DFT results

When In6GaP4As3 in R3m is calculated with PET-OMAD-S (machine-learned potential), the K<sub>0</sub> is 62 GPa. When MgZr<sub>3</sub>Ir<sub>2</sub>NiIn<sub>2</sub> in Amm2 is calculated with SevenNet-0 (machine-learned potential) (remark: doubtful: it relaxed to a cell whose proportions differ from the given one's by over 8%), the K<sub>0</sub> is 117 GPa. We ran r²SCAN on ThRhAs in F-43m and found that its K<sub>0</sub> is 129 GPa. We ran GGA-PBEsol on RbBrCl<sub>2</sub> in R-3m and found that its K<sub>0</sub> is 14 GPa. We ran MACE-MPA-0 (machine-learned potential) on Nb<sub>2</sub>Fe<sub>2</sub>In in P4/mbm and found that its K<sub>0</sub> is 142 GPa. When MgIrRuFeC in Pmmm is calculated with r²SCAN (remark: not the ground state), the K<sub>0</sub> is 209 GPa. We ran MEAM (force field) on Mn<sub>2</sub>Fe<sub>9</sub>Co in P-6m2 and found that its K<sub>0</sub> is 172 GPa. When ZrVCu<sub>2</sub>Sn<sub>4</sub> in P4mm (same cell size and shape as ZrVCu<sub>2</sub>Ge<sub>4</sub>) is calculated with r²SCAN, the K<sub>0</sub> is 260 GPa. When Hf<sub>2</sub>VRu in P4/mmm is calculated with MACE-MPA-0 (machine-learned potential) (remark: not the ground state), the K<sub>0</sub> is 144 GPa. We ran PET-OMat-S (machine-learned potential) on Ti<sub>8</sub>NiHg<sub>3</sub> in P4/mmm and found that its K<sub>0</sub> is 107 GPa. We ran GGA-PBEsol on VAu in P2<sub>1</sub>/m and found that its K<sub>0</sub> is 185 GPa. We ran GGA-PBEsol on MgCu<sub>2</sub>SiSe<sub>4</sub> in I-42m and found that its K<sub>0</sub> is 68 GPa.